1. C15 Ni<sub>2</sub>Ca in Fd-3m, under 1.5 GPa: DFT-PBE D(E) averaged from about 0.2 eV below to about 0.2 eV above E<sub>F</sub> 0.909 states/eV per atom
2. TaC in P63/mmc: LAK D(E) averaged from about 0.2 eV below to about 0.2 eV above E<sub>F</sub> 0.401 states/eV per atom, Fermi-surface average of v<sub>F</sub> 6.623 10⁵ m/s
3. Hg<sub>2</sub>Th in P6<sub>3</sub>/mmc, under biaxial strain of -3.6% in the (10-10) plane: DFT-r2SCAN D(E) averaged from about 0.2 eV below to about 0.2 eV above E<sub>F</sub> 0.467 states/eV per atom, strain energy E<sub>s</sub> 27.10 meV/atom, mean biaxial stress (tension positive) -4.406 GPa
4. CuHgH<sub>2</sub>O<sub>2</sub> in P-4m2: DFT-PBE D(E) averaged from about 0.2 eV below to about 0.2 eV above E<sub>F</sub> 0.179 states/eV per atom
5. AlB<sub>3</sub>N<sub>2</sub>As<sub>2</sub> in P3m1, in the AlB<sub>3</sub>N<sub>2</sub>P<sub>2</sub> lattice: r2SCAN+rVV10 D(E) averaged from about 0.2 eV below to about 0.2 eV above E<sub>F</sub> 0.188 states/eV per atom
6. TiTaN<sub>2</sub> in Imm2: DFT-r2SCAN D(E) averaged from about 0.2 eV below to about 0.2 eV above E<sub>F</sub> 0.663 states/eV per atom, Fermi-surface average of v<sub>F</sub> 2.452 10⁵ m/s
7. GeIn<sub>2</sub>S<sub>2</sub>Te<sub>2</sub> in I-4m2, in the GeBi<sub>2</sub>S<sub>2</sub>Te<sub>2</sub> lattice: DFT-PBEsol (remark: doubtful) D(E) averaged from about 0.2 eV below to about 0.2 eV above E<sub>F</sub> 0.352 states/eV per atom
8. LaLuTe<sub>6</sub>, atomically thin sheet, biaxially strained in plane by +0.75%: vdW-DF-C09 (remark: doubtful) D(E) averaged from about 0.2 eV below to about 0.2 eV above E<sub>F</sub> 0.291 states/eV per atom